According to PBE+D3, N substituting for O (site 3 of 3) in Li3AsO4 (Pmn21) (1 in 16) has a total spin moment ms of the cell of 1 μB and a largest local spin magnetic moment μ_spin of 0.918 μB.
According to r2SCAN0, a neutral Sb-on-In antisite (site 6 of 6) in In6AsSb5 (P3m1) (36-atom cell) has a total spin moment ms of the cell of 0.003 μB and a largest local spin magnetic moment μ_spin of 0.001 μB.
According to rSCAN, a (110) slab of B2 CsI (12.7 Å thin film) has an electron affinity of 1.11 eV. In experiments on CsI (Pm-3m), the electron affinity is 0.1 eV.
According to PET-OMat-S (machine-learned potential), La₄Al₃FeO₁₂ (#229) has an isotropic aggregate VS of 4.216 km/s and a Debye temperature derived from elastic moduli of 622.3 K.
At the DFT (PBEsol) level, a (001) slab of Co₃Pd₂ (#12) (8.2 Å thin film) shows a work function of 4.51 eV.
At the DFT (PBE) level, Pb substituting for As in SrPtAs (P63/mmc) (1 in 8) (remark: doubtful) shows a D(E) averaged from about 0.4 eV below to about 0.4 eV above EF of 0.586 states/eV per atom.
At the PBE+D3(BJ) level, a 2D sheet of BiSbSe₂Te (#160) (1 layer thick) shows a valence band maximum below the vacuum level of 5.56 eV.
According to vdW-DF-cx, a (112̄0) slab of BaSrO₂ (#166) (7.6 Å thin film) (remark: doubtful: it includes the strain energy of another functional's geometry) has a γ_surf of 1.15 J m⁻².